DFT results

Compound	Symmetry	Case	Method	Remark	Result
hexagonal V₂AlC	P6₃/mmc	N bound to the Al vacancy, N with 2 Al and 2 V neighbors, including Al vacancy formation, chemical potentials from gaseous N₂ for N and the pure element for Al	RPBE on rescaled r2SCAN geometries	not checked against measurements	dissolution energy neglecting zero-point vibrations 2.22 eV; zero-point-corrected dissolution energy (zero-point term from r²SCAN) 2.23 eV
hexagonal TaSi₂	P6₂22	Si-site In	PBEsol on r2SCAN geometries	not checked against measurements	dissolution energy of In with elemental bulk In and Si as reference states 2.00 eV
orthorhombic Ni₂Si	Pnma	Si-site Zn	r²SCAN	not checked against measurements	dissolution energy of Zn with elemental bulk Zn and Si as reference states 0.81 eV
cubic RhAl	Pm-3m	Al-site Ir	optB86b-vdW on r2SCAN geometries	not checked against measurements	dissolution energy of Ir with elemental bulk Ir and Al as reference states 3.13 eV
added Li atom in a-Ti₃₈B₂₅N₃₇	-	geometry-optimized from the largest cavities, site average	PBEsol on r2SCAN geometries	not checked against measurements; a learned potential made the glass	solution energy relative to bulk Li -0.95 eV
orthorhombic ZrSi₂	Cmcm	Zr-site La, chemical potentials bounded by the elemental phases or spontaneous vacancy formation, competing compounds not considered	RPBE on r2SCAN geometries	not checked against measurements	solution energy of La under Zr-rich conditions, relative to bulk La 1.46 eV; solution energy of La under Si-rich conditions, relative to bulk La -0.20 eV
added Sn atom in a-W₂N	-	geometry-optimized from the largest cavities, site average	r²SCAN	not checked against measurements; a learned potential made the glass; an estimate, as the glass settled further at some sites; the glass settled further at some sites	solution energy relative to bulk Sn 1.17 eV
Mo2N	I41/amd	Mg on Mo's site	r²SCAN	not checked against measurements; the host's order may not be its lowest; the perfect host can distort, which makes this less sure; the ideal crystal is unstable in this method; may not be converged with the cell's size	dissolution energy of Mg with elemental bulk Mg and Mo as reference states -0.98 eV
tetragonal TiAlN₂	I4₁/amd	N-site Fe, alloy with an ordered atomic arrangement	PBEsol on r2SCAN geometries	not checked against measurements	Fe impurity formation energy, referenced to bulk Fe and N₂ 7.82 eV
orthorhombic TiSi	Pnma	Si-site Ir	r²SCAN	not checked against measurements	dissolution energy of Ir with elemental bulk Ir and Si as reference states 0.69 eV
PtAl2	Fm-3m	Co on Pt's site	PBEsol on r2SCAN geometries	not checked against measurements	dissolution energy of Co with elemental bulk Co and Pt as reference states 1.85 eV
Ti2N	P42/mnm	Cl trapped at a vacancy of N, Cl next to 6 Ti, including the vacancy's formation, Cl taken from HCl with release of H2, removed N referred to the pure element	r2SCAN+rVV10 on rescaled r2SCAN geometries	not checked against measurements	dissolution energy neglecting zero-point vibrations 5.10 eV; zero-point-corrected dissolution energy (zero-point term from r²SCAN) 5.13 eV
added Rh atom in borophosphosilicate glass, 3 B + 2 P per 14 Si	-	charge +3, Fermi level at the gap centre, ⟨lowest-energy site⟩ averaged over the simulation cells	PBEsol on r2SCAN geometries	not checked against measurements; the glass is a bond-switching model	solution energy relative to bulk Rh 9.30 eV; E_sol vs. isolated Rh atom 2.62 eV
tetragonal NbAl₃	I4/mmm	interstitial B, B in its ground-state site, adjacent to 4 Al and 2 Nb, alpha-rhombohedral boron as the reference state	RPBE on rescaled r2SCAN geometries	not checked against measurements	dissolution energy neglecting zero-point vibrations 1.50 eV
cubic HfC	Fm-3m	Hf-site Ga	optB86b-vdW on r2SCAN geometries	not checked against measurements	dissolution energy of Ga with elemental bulk Ga and Hf as reference states 5.93 eV
V2N	P-31m	C trapped at a vacancy of N, the lowest of the inequivalent N sites, C next to 6 V, including the vacancy's formation, C taken from diamond, removed N referred to the pure element	r²SCAN	not checked against measurements	dissolution energy neglecting zero-point vibrations 1.31 eV